DFT results

## MgAu6Sb (space group P4/mmm)
r2SCAN+rVV10 results
volume: 18.0 Å³/atom

## MnLiTe2 (space group I-42d)
r2SCAN meta-GGA results
volume: 30.5 Å³/atom

## Ni3W2B (space group P63/mmc), ISPIN = 1
r2SCAN meta-GGA results
bulk modulus: 309 GPa

## Ta2SnPbO8 (space group Cc), ISPIN = 1
r2SCAN+rVV10 results
energy of formation: -2.50 eV/atom